DFT results

| formula | space group | system | experiment | theory | remark | result |
|---|---|---|---|---|---|---|
| SnGeO4 | P2/c | +1% biaxial strain in the (001) plane | - | PBE | - | cell parameter a 4.664 Å; lattice parameter b 5.658 Å; length of lattice vector c 5.023 Å; D_calc 6.402 g/cc; average nearest-neighbor distance ⟨dNN⟩ 1.935 Å; shortest Ge nearest-neighbour distance 1.895 Å |
| cubic indium nitride | - | - | InN (P63mc): formation enthalpy -4.8 kcal/mol (298 K) | PET-OMAD-S (machine-learned potential) | - | formation energy per atom -0.01 eV per atom |
| Fe₇Ni | C2/m | under biaxial strain of -1% in the (001) plane | - | PBE | - | DOS within ~0.2 eV of EF 0.983 states/eV per atom; near-EF spin polarization 10.26 %; largest local spin magnetic moment μ_spin 2.237 Bohr magnetons |
| Na2CaOF2 | P4/mmm | +1% biaxial strain in the (001) plane, other dimensions held | - | PBEsol | without LO-TO splitting | highest Γ-point phonon frequency 396 1/cm |